crystal, symmetry, system, functional, remark, result
Li5Ni6O9, P1, -, r2SCAN+U, -, formation energy -1.49 eV per atom
monoclinic As2Se3(20-1), P2_1/m, -, r2SCAN+D4, -, surface energy 0.19 J/m²
PtGaSi2, Cmce, -, r2SCAN, -, volume 15.8 Å³ per atom
rhombohedral CuAuGa2Al2(01-12), R-3m, -, r2SCAN, -, surface energy 1.06 J/m²
rhombohedral Mn4CuZnGa2(01-15), R-3m, -, r2SCAN, perhaps lowered by a distortion, surface energy 1.40 J/m²
LaMg2H7, P41212, -, r2SCAN, -, volume 9.6 Å³ per atom
monoclinic MnFeIn2O6, Pc, -, r2SCAN, -, bulk modulus 169 GPa
tetragonal Sr2BeSi2O7, P-42_1m, -, HSE06, -, calculated least direct gap 7.00 eV
monoclinic GdBiO3, P2_1/m, -, r2SCAN, -, bulk modulus 95 GPa
tetragonal NbCoC, P4/nmm, "double counting: fixed, bands: pbesol, kelvin: 600", PBEsol+DMFT at 600 K with a fixed double counting, -, "magnetic ions' share of the states at the poorer edge of the gap by DMFT, taken as 0 if there is no gap or a wide band sets it 0.00 %"
rhombohedral Co2ZrNbF12, R-3, -, r2SCAN+U+rVV10, the magnetic order is undecided, largest atomic moment 2.63 μB; magnetisation 0.00 T; lead of parallel spins over the best other order 0.0 meV per magnetic atom
orthorhombic MnPdSi, Pnma, -, r2SCAN, -, magnetic moment 1.09 μB per atom
tetragonal FeAlGe2, P4/nmm, -, r2SCAN, -, largest atomic moment 1.31 μB; magnetisation 0.00 T; size of the spin polarisation at Fermi level 0.00 %; lead of parallel spins over the best other order -117 meV per magnetic atom
tetragonal Ba8Mo8O23, P4/mmm, -, r2SCAN, -, shear modulus 91 GPa; Young's modulus 230 GPa
orthorhombic BaFe2S4, Fddd, -, "HSE06 fit to orders, Monte Carlo", "classical, and 1010 K with the quantum factor", Néel temperature by the fit to orders in HSE06 718 K
cubic MnGa4(321), Im-3m, -, r2SCAN, -, work function 4.31 eV
SnS3, P2/c, -, "a learned potential, on a structure that the potential relaxed and DFT didn't", -, "volume by a learned potential, on a structure that it relaxed and DFT didn't 22.60 Å³ per atom; formation energy by a learned potential, on a structure that it relaxed and DFT didn't -0.330 eV per atom; energy above rivals by a learned potential, on a structure that it relaxed and DFT didn't 60 meV per atom"
W2MoO7, P-1, -, r2SCAN+U+rVV10, -, density 8.20 g/cm³; energy above competing phases 32 meV/atom
orthorhombic Nb10V14GaSn7H2, Pmmm, -, r2SCAN, -, volume 16.2 Å³ per atom
Fe3Ga4Al3, Im-3m, -, r2SCAN, -, calculated band gap 0.00 eV
monoclinic Cu2HgBeO5, P2, -, r2SCAN+rVV10, -, calculated least direct gap 0.07 eV
G-phase MnAl12, -, -, r2SCAN, -, volume 15.9 Å³ per atom
BaMgZrTe4, I-4, -, r2SCAN+rVV10, -, shear modulus 9 GPa; Young's modulus 24 GPa
tetragonal Mn2ZrO4, P4_122, "double counting: following, bands: pbesol, kelvin: 600", PBEsol+DMFT at 600 K, -, "magnetic ions' share of the states at the poorer edge of the gap by DMFT, taken as 0 if there is no gap or a wide band sets it 6 %; mean lasting moment of the Mn atoms by DMFT 4.83 μB"